DFT results

formula  space group  functional  static εr
CuRbF3  I4/mcm, No. 140  r²SCAN and HSE06  6.0
Sb2Se2S  R3m  r²SCAN and r²SCAN+rVV10  163.0